Simulation summary

r2SCAN+rVV10 gives atomic Cl adsorbed on bare diamond(100), with symmetric dimers (2×1) (coverage 0.99 per nm²) a shortest bond from adsorbate Cl to surface C of 1.78 Å.